DFT results

- NbCr0.75Ni0.25P in Pnma, no. 62, disordered solid solution: r²SCAN formation energy per atom -0.79 eV per atom
- Sr0.75Ca0.25SiO3 in P-1, no. 2, disordered solid solution: HSE06 theoretical band gap in the presence of spin-orbit coupling 6.25 eV, theoretical bowing parameter b of the energy gap 0.25 eV
- cubic Zn3BeSe4 in P-43m, no. 215, selenium self-interstitial: HSE06 (2+/1+) defect level above the top of the valence band 0.28 eV, (2+/1+) defect level below the bottom of the conduction band 2.71 eV, (1+/0) defect level above the top of the valence band 0.43 eV, (1+/0) defect level below the bottom of the conduction band 2.56 eV, (0/2-) defect level above the top of the valence band 2.50 eV, (0/2-) defect level below the bottom of the conduction band 0.49 eV
- wurtzite AlN in P63mc, B on Al's site next to Li on Al's site: r²SCAN (remark: the host may rearrange around B_Al–Li_Al(+2)) E_bind (positive if bound) for B(Al) (q = +1) + Li(Al) (q = +1) → (B(Al)–Li(Al)) (q = +2) -0.01 eV
- monoclinic Ge5Te4Se in C2/m, no. 12, (101) face, terminated by Ge5Te4Se over Ge5Te4Se, from the bulk band edges: HSE06 ionisation energy 4.16 eV
- tetragonal ScVP in P4/nmm, no. 129, (100) face, terminated by ScVP over ScVP: r²SCAN surface formation energy 2.12 J m-2
- cubic YbPd in Pm-3m, no. 221, (100) face, terminated by half a plane of Pd over Yb: r²SCAN vacuum work function 3.84 eV
- tetragonal Y2Hf2O5Se2 in I4/mmm, no. 139, fluorine dopant on an oxygen site, on the 8g position, fractional coordinates 0, 0.5, 0.1: HSE06 (1+/1-) defect level above the top of the valence band 2.49 eV, (1+/1-) defect level below the bottom of the conduction band 0.61 eV
- rhombohedral HgIn4P4S in R3m, no. 160, mercury-on-indium antisite, at (0, 0, 0.6), Wyckoff 3a: r²SCAN+rVV10 with HSE06 band edges (0/1-) defect level above the top of the valence band 0.04 eV, (0/1-) defect level below the bottom of the conduction band 1.13 eV
- orthorhombic Sr2GeSe2S2 in Ama2, no. 40, (010) face, terminated by half a plane of Sr over S: r²SCAN+rVV10 surface formation energy 0.66 J m-2
- monoclinic KMo2O2Cl7 in C2/c, no. 15, (110) face, terminated by O (out of OCl) over Cl (out of OCl) and Mo, from the bulk band edges: r²SCAN+U+rVV10 E_vac − E_CBM 4.93 eV
- MgZnS2 in P-4m2, S vacancy: r²SCAN with HSE06 band edges (remark: further charges may be stable) (2+/0) defect level above the top of the valence band 2.02 eV, (2+/0) defect level below the bottom of the conduction band 1.79 eV, (0/1-) defect level above the top of the valence band 3.45 eV, (0/1-) defect level below the bottom of the conduction band 0.36 eV
- cubic K3P6N11 in P4132, no. 213, missing nitrogen atom, 12d: 0.12, 0.2, 0.45: r²SCAN with HSE06 band edges (remark: further charges may be stable) (2-/3-) defect level above the top of the valence band 4.45 eV, (2-/3-) defect level below the bottom of the conduction band 0.95 eV
- cubic MgAg2Zn in Fm-3m, no. 225, (111) face, terminated by half a plane of Mg over Ag: r²SCAN Δz of surface Mg (positive away from the slab center) -0.19 angstrom
- 2H-moly disulfide, molybdenum–sulfur divacancy: r²SCAN (remark: v_Mo–v_S(-3) may not be converged) (2-/3-) defect level above the top of the valence band 1.09 eV
- monoclinic HfO2 in P21/c, Ca on Hf's site next to Lu on Hf's site: HSE06 (remark: the host may rearrange around Ca_Hf–Lu_Hf(+1); the host may rearrange around Ca_Hf(0)) E_bind (positive if bound) for Ca(Hf) (q = 0) + Lu(Hf) (q = +1) → (Ca(Hf)–Lu(Hf)) (q = +1) 0.87 eV
- tetragonal MgCd4Te5 in I-4m2, no. 119, nitrogen dopant on a tellurium site, crystallographic site 4f, (x, y, z) = (0, 0.5, 0.05): r²SCAN+rVV10 with HSE06 band edges (0/1-) defect level above the top of the valence band 0.07 eV, (0/1-) defect level below the bottom of the conduction band 1.79 eV
- monoclinic K2ThSeS2 in C2/m, no. 12, fluorine dopant on a sulfur site, Δμ at the growth limit of lowest defect ΔH_f: r²SCAN+rVV10 with HSE06 band edges (remark: further charges may be stable) E_form (E_F at midgap) -0.28 eV
- Nb0.5Cr0.5 in Im-3m, random alloy: r²SCAN ΔE_mix 194.1 meV per atom, mixing enthalpy interaction parameter 0.777 eV per shared site, ρ_calc 7.70 g/cm³, (V − V_Vegard)/V_Vegard 1.7 %
- monoclinic NaBr·2H2O in P21/c, no. 14, (010) face, terminated by H (out of HO) over O (out of HO) and H, from the bulk band edges: HSE06 ionisation energy 6.76 eV
- perovskite calcium metastannate: r²SCAN Sn–O nearest-neighbor distance 2.06 angstrom, Ca–O nearest-neighbor distance 2.32 angstrom
- trigonal CaAl2Ge2O8 in P-3, no. 147, (10-10) face, terminated by half a plane of CaO2 over AlGeO, from the bulk band edges: r²SCAN ionisation energy 7.22 eV
- D022-TiGa3 in I4/mmm, (101) surface, ending in half a plane of Ga over Ga and Ti: r²SCAN vacuum work function 4.52 eV
- monoclinic Gd2Si2O7 (gadolinium disilicate) in P21/c, no. 14, (010) face, terminated by O (out of GdO) over half a plane of O, half a plane of O, Si, O, Gd (out of GdO) and GdSiO, from the bulk band edges: r²SCAN E_vac − E_CBM 3.37 eV